Simulation summary

r²SCAN ΔSCF gives a Zn substitutional on Si (Zn$_{\mathrm{Si}}$) in low quartz (silicon dioxide) (charge -2, atom: O with 1 Si at 1.56 Å and 1 Zn at 1.92 Å, 1.9 Å from the defect) (remark: such values missed their lab check) a ΔE$_B$(O 1s) relative to the perfect crystal of -4.27 eV, an initial-state term of ΔE$_B$(O 1s) (defective minus perfect crystal) of -3.77 eV and a final-state contribution to the O 1s core-level shift relative to the perfect crystal of -0.50 eV.
HSE06 ΔSCF on r²SCAN geometries predicts that an O atom (of a hydroxyl; neighbours Zn at 2.05 Å (which has 4 O), In at 2.21 Å (6 O), Zn at 2.25 Å (5 O); H at 0.989 Å; 0.99 Å from the defect) at interstitial H (charge -1; as a hydroxyl; nearest metals Zn at 2.0 Å, Zn at 2.2 Å, Zn at 2.6 Å, In at 2.6 Å and Zn at 2.7 Å) in In-Zn-O in the amorphous phase (In:Zn at. ratio 1:3) (remark: a learned potential made the glass; it may ionize in a larger cell; metals trap two of the electrons, and in HSE06 such forms are almost never as stable as charge +1; without the cell's charged background, about 0.2 eV higher per unit of positive charge) has an O 1s core-level binding energy shift relative to the O average in the defect-free film of 0.49 eV.
PBEsol predicts that a 3-atom Mo cluster on bare θ-TaN(0001), ending in Ta (lowest form found, unreacted with the surface) (remark: the same calculation in r2SCAN+rVV10 missed its lab check) has an average adatom–adatom binding energy per atom of the cluster, isolated-adatom reference (positive = attractive) of 0.43 eV, a ΔE for detaching one adatom to infinite separation on the surface of 0.41 eV, an energy per atom above the bulk-metal reference of 0.79 eV and an average energy per atom needed to remove all atoms of the cluster from the surface to vacuum as free atoms of 6.33 eV.
r2SCAN predicts that an extra Ru atom in amorphous AlN (charge +2, Fermi level at mid-gap, mean over cells' lowest sites) (remark: not checked against measurements; a learned potential made the glass) has a solution energy referenced to bulk Ru of 4.01 eV and an insertion energy relative to an isolated Ru atom of -2.26 eV.
PBEsol gives TiO$_2$ (rutile phase, 8-f.u. supercell, 5 Ti replaced with Zr) (one quasi-random cell, stress-free, space group Imm2) (remark: not checked against measurements) a lowest Γ-point optical phonon frequency (24-atom cell, no LO-TO splitting) of 45 cm^-1 and a maximum optical phonon frequency at Γ (24-atom cell, LO–TO splitting neglected) of 785 cm^-1.
r²SCAN + spin-orbit coupling predicts that the lutetium nickel arsenide Lu$_2$Ni$_{12}$As$_7$ [P$\bar{6}$, No. 174] (r2SCAN-relaxed structure) has a Sharvin conductance per unit area through the (0001) plane of 0.408 ×10¹⁵ S/m², a Sharvin conductance per unit area through the (10$\bar{1}$0) plane of 0.177 ×10¹⁵ S/m², a Sharvin conductance per unit area through the (11$\bar{2}$0) plane of 0.178 ×10¹⁵ S/m² and a Sharvin conductance per unit area through the (10$\bar{1}$1) plane of 0.382 ×10¹⁵ S/m².
r²SCAN on HSE06 geometries predicts that Cu in an interstitial position (Cu$_{\mathrm{i}}$) in corundum (aluminium oxide) (charge +3, spin 1, about S6 symmetry, nucleus: Al with 6 O at 1.80 to 2.11 Å, 2.85 Å from the atom with the most spin, mean of 6 alike) (remark: the isotropic part lacks core polarization) has an isotropic ²⁷Al HFCC of -2.18 MHz and a ²⁷Al anisotropic hyperfine constant b (A∥ = a + 2b) of 0.53 MHz.
transition-state theory on optB88-vdW//r²SCAN+rVV10 predicts that 1,2,4-triazole adsorbed on bare Ru(0001) (1.01 nm² cell, gas at 10 Pa) (remark: not checked against measurements) has a log10(equilibrium coverage) of the molecularly adsorbed species at 250 °C, as a fraction of sites and with reactions neglected of -2.7.
PBE0-D3(BJ) predicts that the gas-phase reaction TiEt(OMe)3 → Ti(OMe)3 + Et has a bond strength as the dissociation enthalpy at T = 298 K of 212.2 kJ/mol and a reaction entropy at a temperature of 298 K and a pressure of 1 bar of 213 J/(mol K).
r2SCAN predicts that a Na substitutional on Al (Na$_{\mathrm{Al}}$) in wurtzite aluminum nitride (in the q = -2 charge state) (remark: such values missed their lab check) has an initial-state N 1s core-level binding energy shift relative to the pristine crystal, averaged over 3 atoms at 2.2 Å from the defect center (lower value of 2 inequivalent site types at that distance) of -2.26 eV, a N 1s BE(defective) − BE(pristine), initial state only, single atom, higher-valued of 2 kinds of site at 2.2 Å from the defect centre of -1.92 eV and an initial-state chemical shift of the nitrogen 1s binding energy for one atom 3.1 Å from the centre of the defect, referenced to the perfect lattice of -0.84 eV.
r²SCAN+rVV10 gives the reaction In(CH3)3(g) + H* → In(CH3)2* + CH4(g) (exchange with a surface group; the molecule's C atom bonds to the surface group's H atom, and the rest of the molecule stays on the surface) at a surface P atom on H-passivated GaP(001) with a 2×2 reconstruction (a single H on every dimer, surface cell of 1.18 nm²) (remark: not checked against measurements) an activation barrier relative to the adsorbed state of 0.79 eV, a transition-state energy relative to the separated reactants of -0.16 eV, a reverse barrier from the adsorbed products of 1.69 eV and an overall reaction barrier, maximum energy rise from any state to a subsequent state, including product desorption of 0.79 eV.
HSE06 on HSE06+D3(BJ) geometries gives a Hf atom (bonded to 5 O at 1.96 to 2.18 Å; 1.6 Å into the amorphous HfO2 from the interface) in a stack of amorphous HfO$_2$ film on a monolayer of WSe$_2$ (remark: one small model of the interface) a ground-state IAO charge of Hf of 1.53 e.